rev-vdW-DF2 run on reaction Al(CH3CH(CH2)CH3)2Cl* → Al(CH3CH(CH2)CH3)Cl* + CH3CH(CH2)CH3* on Al/Cu-terminated θ-CuAl2(101) finished: dTS(Al-C), breaking bond = 2.48 Å, imaginary frequency of the transition state (magnitude, rigid slab) = 91 cm^-1, Bader charge on the adsorbate in the transition state (net) = -0.26 e, ZPE difference between transition state and initial state = -0.01 eV
rev-vdW-DF2 run on the reaction Al(CH3)3* → Al(CH3)2* + CH3* on Al/Ni-terminated NiAl(110) precovered with 3.0 Me-amd per nm², 1.64 nm² cell, Me-amd: N,N'-dimethylacetamidinate (remark: the saddle has no imaginary mode on a rigid slab) finished: dTS(Al-C), breaking bond = 2.59 Å, Bader charge on the adsorbate in the transition state (net) = 0.09 e, ZPE difference between transition state and initial state = 0.07 eV
rev-vdW-DF2 run on Al(CH2CHCH2)(C2H5)2* dissociation to Al(C2H5)2* + CH2CHCH2* on Ni2Al3(10-11)-Al finished: dTS(Al-C), breaking bond = 2.80 Å, imaginary frequency of the transition state (magnitude, rigid slab) = 50 cm^-1, Bader charge on the adsorbate in the transition state (net) = -1.78 e, ZPE difference between transition state and initial state = -0.02 eV